DFT results

Calculations on monoclinic Cd2Hf3O8 in C2/m with hybrid DFT (HSE06) yield a calculated lowest direct bandgap of 4.920 eV.
Calculations on triclinic C18H14O2Se2 in P-1 with rVV10 yield a calculated band-gap energy of 0.6 eV.
Calculations on triclinic PdPt3Si4 in P-1 with hybrid DFT (HSE06) yield a D(E) averaged from about 0.4 eV below to about 0.4 eV above EF of 0.197 states/eV per atom.
Calculations on rhombohedral CrAl2Mo2C5 in R3m with DFT (PBEsol) yield a heat of formation of 0.2 eV per atom.